Q: What does transition-state theory on optB88-vdW//r2SCAN+rVV10 give for the reaction MoCl5 → MoCl4* + Cl* at a full inhibitor layer of methanethiol (bound by MeSH → CH3S* + ½ H2; 6.2 per nm²), less one molecule per cell, on bare TiN(100) surface (1.78 nm² surface unit cell, gas-phase pressure of 10 Pa) (remark: not checked against measurements; from a constrained structure, not a true saddle; its electronic state is in doubt; other bonds change too; the adsorbed precursor is ionized, so this holds only at about one per cell; the product can fall back, so it assumes a further step that takes 1 s; the rate leaves out the wait in a deeper state, so may be far too fast; the top may be a constrained point on the way into the layer; with estimated vibrations)?
A: The log10 of the net rate per site in s⁻¹ at 250 °C, ignoring competing reactions is 4.0, the log10 of the net rate per site in s⁻¹ at 400 °C, ignoring competing reactions is 0.2 and the log10 of the net rate per site in s⁻¹ at 550 °C, ignoring competing reactions is -2.5.

Q: What does transition-state theory on ωB97M-V//r2SCAN+rVV10 give for the reaction O-[C4H12NSi]* + HfCl4 → O-HfCl3* + [C4H12NSi]Cl at a full inhibitor layer of bis(dimethylamino)dimethylsilane (bound by SiMe2(NMe2)2 + H* → SiC4H12N* + C2H7N; 0.7 per nm²) on SiOCH, modeled as methylated amorphous SiO2 with 2.8 Si-CH3 and 1.4 OH per nm² (1.45 nm² surface unit cell, gas-phase pressure of 10 Pa) (remark: not checked against measurements; one patch of a glass that a learned potential made; the slab may have a lower form; with estimated vibrations)?
A: The log10 of the net rate per site in s⁻¹ at 150 °C, ignoring competing reactions is -14.1, the log10 of the net rate per site in s⁻¹ at 250 °C, ignoring competing reactions is -11.4 and the log10 of the net rate per site in s⁻¹ at 350 °C, ignoring competing reactions is -9.5.

Q: What does transition-state theory on r2SCAN+rVV10 give for the reaction HfCp(NMe2)3 → C11H22HfN3* + H* (by C-H scission; HfCp(NMe2)3 = (cyclopentadienyl)tris(dimethylamido)hafnium) at a full inhibitor layer of C6H6 (bound by C6H6 → C6H6*; 2.5 per nm²) on bare Ru(0001) (1.57 nm² cell, gas at 10 Pa) (remark: not checked against measurements; assumes that the H is carried off; includes a rearrangement of the surface; the inhibitors move aside, over an unknown barrier; with estimated vibrations)?
A: The log10 of the net rate per site in s⁻¹ at 150 °C, ignoring competing reactions is -17.2, the log10 of the net rate per site in s⁻¹ at 250 °C, ignoring competing reactions is -15.3 and the log10 of the net rate per site in s⁻¹ at 350 °C, ignoring competing reactions is -13.9.

Task: estimate the transition-state theory on r2SCAN+rVV10 result for the reaction Ru(tmm)(CO)3 → Ru(tmm)(CO)2* + CO (Ru(tmm)(CO)3 = tricarbonyl(trimethylenemethane)ruthenium) at a full inhibitor layer of trimethoxy(propyl)silane (bound by Si(nPr)(OMe)3 + H* → SiC5H13O2* + CH4O; 2.0 per nm²) on amorphous WO3 with 4.1 × 10¹⁴ OH/cm² (model of W native oxide) (1.46 nm² surface unit cell, gas-phase pressure of 10 Pa) (remark: not checked against measurements; an unconfirmed saddle; one patch of a glass that a learned potential made; with estimated vibrations).
Answer: log10 of the net rate per site in s⁻¹ at 150 °C, ignoring competing reactions -19.3, log10 of the net rate per site in s⁻¹ at 250 °C, ignoring competing reactions -15.7 and log10 of the net rate per site in s⁻¹ at 350 °C, ignoring competing reactions -13.3

Q: What does transition-state theory on optB88-vdW//r2SCAN+rVV10 give for the reaction N-[C3H7Cl2Si]* + HfCl4 → N-HfCl3* + [C3H7Cl2Si]Cl at a full inhibitor layer of trichloro(propyl)silane (bound by Si(nPr)Cl3 + H* → SiC3H7Cl2* + HCl; 2.6 per nm²) on a-Si3N4 with 4.3 NH2/nm² and 4.3 NH/nm² (1.16 nm² surface unit cell, gas-phase pressure of 10 Pa) (remark: not checked against measurements; a higher saddle may lie on the way; its edge-sharing tetrahedra may be unusually reactive; one patch of a glass that a learned potential made; the slab has a lower form; with estimated vibrations)?
A: The log10 of the net rate per site in s⁻¹ at 150 °C, ignoring competing reactions is -29.7, the log10 of the net rate per site in s⁻¹ at 250 °C, ignoring competing reactions is -24.4 and the log10 of the net rate per site in s⁻¹ at 350 °C, ignoring competing reactions is -20.8.

Q: What does transition-state theory on rev-vdW-DF2//r2SCAN+rVV10 give for the reaction O-H* + MoO2Cl2 → O-MoO2Cl* + HCl at a full inhibitor layer of bis(dimethylamino)dimethylsilane (bound by SiMe2(NMe2)2 + H* → SiC4H12N* + C2H7N; 1.8 per nm²), less one molecule per cell, on a-Al2O3 with a surface OH coverage of 7.2 per nm² (1.11 nm² surface unit cell, gas-phase pressure of 10 Pa) (remark: not checked against measurements; one patch of a glass that a learned potential made; the slab has a lower form; with estimated vibrations)?
A: The log10 of the net rate per site in s⁻¹ at 250 °C, ignoring competing reactions is 4.2, the log10 of the net rate per site in s⁻¹ at 400 °C, ignoring competing reactions is 3.7 and the log10 of the net rate per site in s⁻¹ at 550 °C, ignoring competing reactions is 3.0.

Task: estimate the transition-state theory on r2SCAN+rVV10 result for the reaction Ru(tmm)(CO)3 → Ru(tmm)(CO)2* + CO* (Ru(tmm)(CO)3 = tricarbonyl(trimethylenemethane)ruthenium) at a full inhibitor layer of acetylacetone (enol) (bound by Hacac → C5H7O2* + ½ H2; 2.7 per nm²) on bare Co(0001) (1.47 nm² cell, gas at 10 Pa) (remark: not checked against measurements; from a constrained structure, not a true saddle; the inhibitors move aside, over an unknown barrier; the product can fall back, so it assumes a further step that takes 1 s; with estimated vibrations).
Answer: log10 of the net rate per site in s⁻¹ at 150 °C, ignoring competing reactions -15.6, log10 of the net rate per site in s⁻¹ at 250 °C, ignoring competing reactions -13.1 and log10 of the net rate per site in s⁻¹ at 350 °C, ignoring competing reactions -13.2

Q: What does transition-state theory on r2SCAN+rVV10 give for the reaction Mo(NtBu)2(NMe2)2 → Mo(NtBu)(NMe2)2* + NtBu* (Mo(NtBu)2(NMe2)2 = bis(tert-butylimido)bis(dimethylamido)molybdenum) at a full inhibitor layer of acetylacetone (enol) (bound by Hacac → C5H7O2* + ½ H2; 2.7 per nm²), less one molecule per cell, on clean (110) surface of tungsten (1.48 nm² surface unit cell, gas-phase pressure of 10 Pa) (remark: not checked against measurements; the inhibitors move aside, over an unknown barrier; the product can fall back, so it assumes a further step that takes 1 s; with estimated vibrations)?
A: The log10 of the net rate per site in s⁻¹ at 150 °C, ignoring competing reactions is -15.8, the log10 of the net rate per site in s⁻¹ at 250 °C, ignoring competing reactions is -16.5 and the log10 of the net rate per site in s⁻¹ at 350 °C, ignoring competing reactions is -17.0.

Task: estimate the transition-state theory on HSE06-D3(BJ)//r2SCAN+rVV10 result for the reaction BuSH → SBu* + H* (by S-H scission, opening one of the surface's Si-Ge bonds; BuSH = butanethiol) on Si0.5Ge0.5(100), with OH on each dimer's Si and H on its Ge, on alternate sides of the row (1.22 nm² surface unit cell, gas-phase pressure of 10 Pa) (remark: r2SCAN+rVV10 missed its lab check on sticking probabilities; one random arrangement of the alloy; the product can fall back, so it assumes a further step that takes 1 s).
Answer: log10 of the net rate per site in s⁻¹ at 150 °C, ignoring competing reactions -8.0, log10 of the net rate per site in s⁻¹ at 250 °C, ignoring competing reactions -6.8, log10 of the net rate per site in s⁻¹ at 350 °C, ignoring competing reactions -7.2 and log10 of the net rate per site in s⁻¹ at 450 °C, ignoring competing reactions -8.1

Q: What does transition-state theory on rev-vdW-DF2//r2SCAN+rVV10 give for the reaction H2 → H* + H* on clean (111) surface of rhodium (0.99 nm² surface unit cell, gas-phase pressure of 10 Pa) (remark: r2SCAN+rVV10 missed its lab check on barriers; assumes that the H is carried off; its electronic state is in doubt; no saddle was found; r2SCAN+rVV10's magnetism here may be an artefact; the adsorbed molecule has a nearly broken bond)?
A: The log10 of the net rate per site in s⁻¹ at 150 °C, ignoring competing reactions is 5.3, the log10 of the net rate per site in s⁻¹ at 250 °C, ignoring competing reactions is 5.2, the log10 of the net rate per site in s⁻¹ at 350 °C, ignoring competing reactions is 5.2 and the log10 of the net rate per site in s⁻¹ at 450 °C, ignoring competing reactions is 5.1.

Q: What does transition-state theory on rev-vdW-DF2//r2SCAN+rVV10 give for the reaction Ru(C5H5)* + H2 → RuH(C5H5)* + H* (with that H on an atom that held the fragment) on hydroxylated monoclinic ZrO2(-111), with 4.5 bridging OH per nm², carrying the product of O-H* + RuCp2 → O-Ru(C5H5)* + CpH (1.33 nm² surface unit cell, gas-phase pressure of 10 Pa) (remark: not checked against measurements; a lower path may exist; the precursor's own reaction is doubtful; the product can fall back, so it assumes a further step that takes 1 s)?
A: The log10 of the net rate per site in s⁻¹ at 150 °C, ignoring competing reactions is -7.7, the log10 of the net rate per site in s⁻¹ at 250 °C, ignoring competing reactions is -7.6, the log10 of the net rate per site in s⁻¹ at 350 °C, ignoring competing reactions is -8.1 and the log10 of the net rate per site in s⁻¹ at 450 °C, ignoring competing reactions is -8.4.

Task: estimate the transition-state theory on optB88-vdW//r2SCAN+rVV10 result for the reaction Mo(NtBu)2(NMe2)2 → Mo(NtBu)2(NMe2)* + NMe2* (Mo(NtBu)2(NMe2)2 = bis(tert-butylimido)bis(dimethylamido)molybdenum) at a full inhibitor layer of butanal (bound by butanal → C4H7O* + ½ H2; 5.9 per nm²), less one molecule per cell, on clean (110) surface of molybdenum (1.54 nm² surface unit cell, gas-phase pressure of 10 Pa) (remark: not checked against measurements; a structure isn't fully relaxed; from a constrained structure, not a true saddle; the final products' energy is unknown; with estimated vibrations).
Answer: log10 of the net rate per site in s⁻¹ at 150 °C, ignoring competing reactions -55.3, log10 of the net rate per site in s⁻¹ at 250 °C, ignoring competing reactions -46.1 and log10 of the net rate per site in s⁻¹ at 350 °C, ignoring competing reactions -39.9